formula, functional, remark, result
a-Ta₀.₇₄Ti₀.₂₆Ox, r2SCAN+rVV10, a learned potential made the glass, density 6.852 g/cm^3; tensile modulus 98.3 GPa; mean coordination of the cations 5.65; average distance between bonded atoms 1.952 Å; energy of formation ΔE_f -3.09 eV atom⁻¹
"a-La-Si-Mg-O-N (cation ratio La:Si:Mg = 50:39:11, N/(N+O) = 0.22)", DFT (r2SCAN), a learned potential made the glass, DC dielectric constant 17.9
"a-Si-B-O-N (cation ratio Si:B = 63:37, N/(N+O) = 0.48)", DFT (r2SCAN), a learned potential made the glass, DC dielectric constant 5.35
"a-Ge–Te–Se (36 at.% Ge, 37 at.% Te and 27 at.% Se)", r2SCAN with HSE06's shift, "a learned potential made the glass; this method failed a lab check: Tauc gap, between like materials", calculated E_g (Tauc) 0.708 eV
a-Si₀.₆₄Na₀.₂₃P₀.₀₇Ba₀.₀₆Ox, DFT (r2SCAN), a learned potential made the glass, DC dielectric constant 5.70
a-Hf₀.₅₈Zr₀.₂₅Al₀.₁₂Sc₀.₀₅Ox, DFT (r2SCAN), a learned potential made the glass, DC dielectric constant 18.8
amorphous Si60B23Na17 oxide, DFT (r2SCAN), a learned potential made the glass, DC dielectric constant 4.78
amorphous Zr53Hf32Si15 oxynitride with 38% N, DFT (r2SCAN), a learned potential made the glass, DC dielectric constant 22.2
a-Al₀.₇₅Mg₀.₂₅Ox, DFT (r2SCAN), a learned potential made the glass, DC dielectric constant 8.20
"a-Ga–Ge–As–Te (6 at.% Ga, 11 at.% Ge, 17 at.% As and 66 at.% Te)", r2SCAN with HSE06's shift, a learned potential made the glass, refractive index (1550 nm) 4.212
amorphous Sb26Ge18S56, r2SCAN+rVV10, a learned potential made the glass, density 3.750 g/cm^3; tensile modulus 21.2 GPa; average number of nearest neighbors per atom 2.64; average distance between bonded atoms 2.413 Å; energy of formation ΔE_f -0.206 eV atom⁻¹
amorphous La31Te69 oxide, DFT (r2SCAN), a learned potential made the glass, DC dielectric constant 18.4
"a-Ge–Te–Se (34 at.% Ge, 36 at.% Te and 30 at.% Se)", r2SCAN with HSE06's shift, a learned potential made the glass, refractive index (1550 nm) 3.703
"W–Cu–Hf metallic glass (64 at.% W, 26 at.% Cu and 10 at.% Hf)", DFT (r2SCAN), a learned potential made the glass, density 16.05 g/cm^3; average number of nearest neighbors per atom 12.5; average distance between bonded atoms 2.829 Å; energy of formation ΔE_f 0.357 eV atom⁻¹
"a-Ge–As–Te–Se (18 at.% Ge, 27 at.% As, 28.6 at.% Te and 26.4 at.% Se)", hybrid DFT (HSE06), a learned potential made the glass, calculated E_gap (excl. tail states) 1.68 eV
"Fe–Co–B metallic glass (40 at.% Fe, 36 at.% Co and 24 at.% B)", DFT (r2SCAN), a learned potential made the glass, density 7.706 g/cm^3; average number of nearest neighbors per atom 12.0; average distance between bonded atoms 2.415 Å; energy of formation ΔE_f -0.00247 eV atom⁻¹